Simulation summary

| formula | system | theory | remark | result |
|---|---|---|---|---|
| amorphous HfO2 with 6.7 OH per nm² | reaction Hf(NMe2)4 → HfC8H24N4(H)* (in which the surface's O-H bond parts, with what it took from the surface in brackets; Hf(NMe2)4 = tetrakis(dimethylamido)hafnium) at a full inhibitor layer of FC6H4NH2 (bound by FC6H4NH2 + OH* → C6H5NF* + H2O; 3.3 per nm²), 1.19 nm² cell, gas at 10 Pa | transition-state theory on r²SCAN+rVV10 | not checked against measurements; one patch of a glass that a learned potential made; the product can fall back, so it assumes a further step that takes 1 s; with estimated vibrations | base-10 logarithm of the per-site net rate in s⁻¹ at 150 °C, assuming no competing reactions -12.6; base-10 logarithm of the per-site net rate in s⁻¹ at 250 °C, assuming no competing reactions -14.2; base-10 logarithm of the per-site net rate in s⁻¹ at 350 °C, assuming no competing reactions -15.2 |
| clean TiN(100) | Mo(CO)6 adsorbed on a full inhibitor layer of trimethoxy(phenyl)silane (bound by SiPh(OMe)3 → SiC8H11O2* + CH3O*; 1.1 per nm²), less one molecule per cell,, 1.78 nm² slab cell, gas phase at 10 Pa | transition-state theory on optB88-vdW//r²SCAN+rVV10 | not checked against measurements; its electronic state is in doubt; with estimated vibrations | common logarithm of the fraction of sites occupied by the intact molecule at equilibrium at 250 °C, disregarding reactions 0.0 |
| a-SiO₂ with a surface OH coverage of 4.1 per nm² | reaction [C8H17O3P]H* + Ru(EtCp)2 → [C8H17O3P]Ru(EtCp)* + EtCpH (Ru(EtCp)2 = bis(ethylcyclopentadienyl)ruthenium) at a full inhibitor layer of octylphosphonic acid (bound by OctPO3H2 + OH* → PC8H18O3* + H2O; 4.1 per nm²), less one molecule per cell,, surface cell area 1.45 nm² | rev-vdW-DF2//r²SCAN+rVV10 | not checked against measurements; one patch of a glass that a learned potential made; the reference layer relaxed to a lower form; the slab has a lower form | reaction energy from the separated reactants to the adsorbed products 1.91 eV |
| W(110) (clean surface) | MoCl5 adsorbed on a full inhibitor layer of butylsilane (bound by SiH3(nBu) → SiC4H11* + ½ H2; 4.7 per nm²), surface cell area 1.48 nm² | rev-vdW-DF2//r²SCAN+rVV10 | not checked against measurements; the adsorbed precursor is ionized, so this holds only at about one per cell | molecular adsorption energy, E(surface + molecule) − E(surface) − E(molecule) -1.10 eV |
| Mo native oxide, modeled as a-MoO₃ with 4.1 OH/nm² | bis(ethylcyclopentadienyl)ruthenium adsorbed on a full inhibitor layer of acetic acid (bound by AcOH + OH* → C2H3O2* + H2O; 4.1 per nm²), less one molecule per cell,, surface cell area 1.46 nm² | r²SCAN+rVV10 | a structure isn't fully relaxed; one patch of a glass that a learned potential made; the reference layer relaxed to a lower form | vertical position of the precursor's Ru atom relative to the topmost non-hydrogen atom of the unperturbed layer, positive above 1.5 Å |
| Cu(111) (clean surface) | reaction AlH3(NMe3) → AlH3* + NMe3* (AlH3(NMe3) = trihydrido(trimethylamine)aluminium) at a full inhibitor layer of butanethiol (bound by BuSH → C4H9S* + ½ H2; 6.1 per nm²), less one molecule per cell,, surface cell area 1.48 nm² | r²SCAN+rVV10 | not checked against measurements; a higher saddle may lie on the way; the top may be a constrained point on the way into the layer | TS energy relative to separated reactants -0.16 eV; ΔETS, inhibited minus uninhibited surface, each at its best site 1.02 eV |
| Ru(0001) (clean surface) | H2 adsorbed on a full inhibitor layer of butanoic acid (bound by nPrCOOH → C4H7O2* + ½ H2; 6.3 per nm²), 1.57 nm² slab cell, gas phase at 10 Pa | transition-state theory on rev-vdW-DF2//r²SCAN+rVV10 | r2SCAN+rVV10 missed its lab check on layers' densities and losses | common logarithm of the fraction of sites occupied by the intact molecule at equilibrium at 250 °C, disregarding reactions -7.7 |
| Mo(110) (clean surface) | reaction [C4H7O]* + MoF6 → F* + [C4H7O]MoF5* at a full inhibitor layer of butanal (bound by butanal → C4H7O* + ½ H2; 5.9 per nm²), 1.54 nm² slab cell, gas phase at 10 Pa | transition-state theory on r²SCAN+rVV10 | not checked against measurements; each molecule is taken to wait as the bound ion; from a constrained structure, not a true saddle; other bonds change too; the adsorbed precursor is ionized, so this holds only at about one per cell; the top may be a constrained point on the way into the layer; with estimated vibrations | log10 of the attempt frequency for reaction from the adsorbed state in s⁻¹ at 400 °C 12.7; decadic logarithm of the rate coefficient in s⁻¹ for reaction out of the adsorbed state at 400 °C 2.5 |
| Rh(111) (clean surface) | reaction MoO2Cl2 → MoO2Cl* + Cl* at a full inhibitor layer of aniline (bound by aniline → C6H6N* + ½ H2; 3.0 per nm²), less one molecule per cell,, surface cell area 0.99 nm² | rev-vdW-DF2//r²SCAN+rVV10 | not checked against measurements; its electronic state is in doubt; r2SCAN+rVV10's magnetism here may be an artefact | TS energy relative to separated reactants -1.34 eV; activation barrier from the adsorbed state 0.97 eV; reaction energy from the separated reactants to the adsorbed products -1.42 eV |